hexafluorobutadiene adsorbed on Si(100)-(2×1), with one H on each dimer atom, coverage 0.85 per nm², intact; RPBE-D3//r2SCAN+rVV10 (remark: not checked against measurements; at best metastable, as a reacted form is lower in r2SCAN+rVV10); E$_{ads}$ (negative for stable adsorption) -0.20 eV
non-crystalline SiO$_2$ with 4.1 surface OH groups per square nanometer, reaction O-H* + SiH3(NSi2H6) → O-SiH2(NSi2H6)* + H2, 1.45 nm² supercell, gas pressure 10 Pa; transition-state theory on rev-vdW-DF2//r2SCAN+rVV10 (remark: this method missed its lab check on sticking probabilities; one patch of a glass that a learned potential made; the slab has a lower form; with estimated vibrations); log10 of the first-order rate constant for reaction of the adsorbed species, in s⁻¹, at 250 °C -1.4
electron-impact polar dissociation of W(PF$_3$) gas to PF$_3$⁻ + W⁺; r2SCAN-D4//ωB97X-D3(BJ) (remark: not checked against measurements; a ground state's spin is unsure); 0 K thermochemical threshold energy 9.17 eV
gaseous WFCl, name: chlorofluorotungsten; PBE0-D3(BJ)//ωB97X-D3(BJ) (remark: not checked against measurements; a ground state's spin is unsure); adiabatic ionization potential 8.06 eV; vertical first electron affinity 1.29 eV; EA (adiabatic) 1.63 eV; E(neutral) − E(anion) at the anion's equilibrium geometry 1.74 eV
Si$_{0.5}$Ge$_{0.5}$(100)-(2×1) with its dimer atoms each bearing one H, etch step (*Si)SiF3 + HF(g) + H2O(g) → *SiH + H2O(g) + SiF4(g) (HF breaking the last Si-Si back bond, with H2O as the proton's relay; once the site has reacted with 2 HF), one Si at the site starts with bonds of 1.58, 1.59 and 1.59 Å to F and 2.33 Å to another Si, simulation cell of 1.22 nm²; RPBE//r2SCAN+rVV10 (remark: r2SCAN+rVV10 missed its lab check on barriers; one random arrangement of the alloy); barrier height measured from the adsorbed state 1.56 eV; saddle-point energy relative to the separated reactants 1.27 eV; reverse barrier from the adsorbed products 2.88 eV
gas-phase dissociative ionization e⁻ + SbH2(SiMe3) → SbH2 + SiMe3⁺ + 2 e⁻; PBE0-D3(BJ)//ωB97X-D3(BJ) (remark: not checked against measurements); 0 K thermochemical threshold energy 8.82 eV
amorphous Ga-Zn oxide (Ga:Zn = 2:1), O atom (bonded to 2 Ga and 2 Zn at 1.86 to 2.33 Å), defect-free, quenched sample 1; LAK on r2SCAN geometries (remark: such values missed their lab check; a learned potential made the glass); nuclear quadrupole coupling constant C_Q of ¹⁷O -3.73 MHz
SiPh(OMe)3 adsorbed on amorphous Al2O3 with 7.2 OH per nm², molecular adsorption, coverage 0.45 nm⁻²; r2SCAN+rVV10 (remark: one small patch, and a learned potential made the glass; the surface is metastable, as it has a lower form); sum of the net atomic Bader charges over the adsorbate 0.02 e; ΔE$_{vac}$ on adsorption -0.45 eV
F2 adsorbed on bare TiN(100), coverage 0.86 per nm², reacted: split into 2 × F (on Ti), 1 F-F bond opened; r2SCAN+rVV10; adsorbate Bader charge (all original atoms) -1.35 e; change in surface work function due to the adsorbate 1.04 eV
CrB-type SrSi in Cmcm, r2SCAN structure, axes c < a < b; HSE06 + Boltzmann transport with a constant mean free path (remark: not checked against measurements); transverse orbital magnetoresistance Δρ/ρ at Bλ = 100 T nm (averaged over three axes) 1.2 %; transverse orbital magnetoresistance Δρ/ρ at Bλ = 1000 T nm (averaged over three axes) 63 %; orbital Δρ/ρ (B ∥ I, three-axis average, Bℓ = 100 T nm) 0.35 %; orbital Δρ/ρ (B ∥ I, three-axis average, Bℓ = 1000 T nm) 8.8 %
the aqueous cleavage of the Si-Ge bond of Si(GeH3)(OH)2-GeH3 (a cluster model of SiGe) by acid hydrolysis with H3O⁺, 3 further explicit waters, etchant at 1 mol/L, direct path with no adduct; PBE0-D3(BJ)/SMD//B3LYP-D4 (remark: this method missed its lab check; the change with temperature is unreliable; probably too high, as the hydronium must stay beside the bond; ωB97M-V's barriers for Ge and SiGe are far above those from measured etch rates); log10 of the reaction rate per bond in 1/s from the Eyring equation at 80 °C with 1 M etchant -7.0; log10 of the reaction rate per bond in 1/s from the Eyring equation at 160 °C with 1 M etchant -5.4
amorphous phase of In-Ga-Zn-O with 5:1:3 cation stoichiometry, O atom (neighbours Zn at 1.98 Å (which has 4 O), Zn at 2.02 Å (5 O), In at 2.14 Å (6 O), In at 2.28 Å (5 O); 2.56 Å from the defect) at interstitial H (charge -1; as H on metal; nearest metals In at 1.8 Å, Zn at 1.9 Å, In at 2.7 Å, Zn at 2.8 Å and Zn at 3.6 Å); HSE06 ΔSCF on r2SCAN geometries (remark: not checked against measurements; a learned potential made the glass; usually not the lowest form at this charge; without the cell's charged background, about 0.2 eV higher per unit of positive charge); ΔE$_B$(O 1s) with respect to the pristine-film O average -0.70 eV